DFT results

* Si (silicon), scandium at a substitutional site, charge +1, Sc relaxed off the site, no free-carrier scattering: HSE06 (partly with r2SCAN force constants) + T-matrix and Boltzmann transport (remark: the same calculation in r2SCAN missed its lab check on dopants that give free carriers; rough, as its electronic state depends on the k-points; rough, as it relaxed to another structure than r2SCAN's; that move may be an artifact of one k-point; rough, as its distortion may be an artifact of one k-point) lattice thermal conductivity at 300 K (1e17 defects/cm³) 172 W/(m K), lattice thermal conductivity at 300 K (1e18 defects/cm³) 162 W/(m K), lattice thermal conductivity at 300 K (1e19 defects/cm³) 119 W/(m K), lattice thermal conductivity at 300 K (1e20 defects/cm³) 52.7 W/(m K)
* slab model of the monoclinic ZrO<sub>2</sub> (100) surface (P21/c, free-standing, 6 cation layers), at -1.5% biaxial strain, bare: r2SCAN+rVV10 (remark: not checked against measurements) effective coordination number in cation layer 1 (counted from the surface, mean of both faces) 5.3, effective coordination number in cation layer 2 (counted from the surface, mean of both faces) 6.7, effective coordination number in cation layer 3 (counted from the surface, mean of both faces) 6.8